{"compound": "K2P3", "space_group": "Fddd", "system": "neutral K vacancy (8-fold site), 40-site supercell, μ_P at the P-rich limit", "method": "r2SCAN+D3(BJ)", "formation energy E_f [eV]": 0.93}
{"compound": "AuRhMg2", "space_group": "Fm-3m", "system": "neutral Au vacancy, 32-atom cell, μi = μi(pure element)", "method": "MACE-MPA-0 (machine-learned potential)", "formation energy E_f [eV]": 1.45}
{"compound": "Cu4AgF8", "space_group": "C2/m", "system": "neutral Cu vacancy (site 1 of 2), 26-atom cell, μi = μi(pure element)", "method": "DFT-HSE06", "remark": "doubtful: it includes the strain energy of another functional's geometry", "formation energy E_f [eV]": -1.07}
{"compound": "BiTi3", "space_group": "C2", "system": "neutral Bi antisite on the Ti site (14-fold site), 32-site supercell, μ_Ti at the Ti-rich limit", "method": "DFT-PBEsol", "formation energy E_f [eV]": 1.80}
{"compound": "Mg2SeTe", "space_group": "R3m", "system": "neutral Te vacancy, 52-atom cell, from the pure elements", "method": "DFT-r2SCAN", "formation energy E_f [eV]": 3.57}
{"compound": "Li4NaNBr2", "space_group": "R-3m", "system": "neutral Na vacancy, 32-atom cell, μi = μi(pure element)", "method": "DFT-PBEsol", "formation energy E_f [eV]": 1.41}
{"compound": "K4H3F", "space_group": "I4/mmm", "system": "neutral F vacancy, 32-atom cell, μi = μi(pure element)", "method": "DFT-r2SCAN", "formation energy E_f [eV]": 6.47}
{"compound": "PtPd2Te6", "space_group": "P-3m1", "system": "neutral C interstitial, 36-atom cell, from the pure elements", "method": "DFT-r2SCAN", "formation energy E_f [eV]": 4.15}
{"compound": "NiCo3Ge8", "space_group": "C2", "system": "neutral Co vacancy (site 3 of 3), 36-atom cell, μi = μi(pure element)", "method": "DFT-HSE06", "remark": "doubtful: it includes the strain energy of another functional's geometry", "formation energy E_f [eV]": 0.92}
{"compound": "CaFeO2Cl", "space_group": "C2/m", "system": "neutral Ca-on-Fe antisite, 30-atom cell, from the pure elements", "method": "DFT-PBEsol", "remark": "not the ground state", "formation energy E_f [eV]": -3.41}
{"compound": "AlGaIn6N8", "space_group": "Cm", "system": "neutral N vacancy (site 4 of 8), 32-atom cell, μi = μi(pure element)", "method": "vdW-DF2", "remark": "doubtful: it includes the strain energy of another functional's geometry", "formation energy E_f [eV]": 1.72}
{"compound": "Sn3Ge5", "space_group": "Cm", "system": "neutral Sn vacancy (site 3 of 3), 32-site supercell, μ_Ge at the Ge-rich limit", "method": "DFT-HSE06", "remark": "doubtful: it includes the strain energy of another functional's geometry", "formation energy E_f [eV]": 2.72}
{"compound": "Sr2CaIn2As4", "space_group": "P-1", "system": "neutral O interstitial, 36-atom cell, from the pure elements", "method": "DFT-r2SCAN", "formation energy E_f [eV]": -2.11}
{"compound": "Mg3Zn4O7", "space_group": "C2", "system": "neutral Mg vacancy (site 2 of 2), 28-atom cell, from the pure elements", "method": "MACE-MPA-0+D3(BJ) (machine-learned potential)", "formation energy E_f [eV]": 7.47}
{"compound": "In4Se3S", "space_group": "Pm", "system": "neutral S vacancy, 32-atom cell, μi = μi(pure element)", "method": "r2SCAN+D3(BJ)", "formation energy E_f [eV]": 2.83}
{"compound": "Ca2N (dicalcium nitride)", "space_group": "R-3m", "system": "neutral N vacancy, 36-site supercell, μ_N at the N-rich limit", "method": "DFT-r2SCAN", "formation energy E_f [eV]": 2.77}